First-principles data

RbCmSiS4 [Pnma, #62] / r2SCAN+rVV10 / S 3p PDOS per atom integrated over occupied states: 4.7 / centroid of the occupied S 3p PDOS (E_VBM = 0): -1.93 eV
MgTiPd2Ga2 [P-3m1, #164] / r2SCAN / Ga 4p PDOS per atom integrated over occupied states: 2.6 / gallium 4p band centre (filled states only, Fermi level at zero): -2.96 eV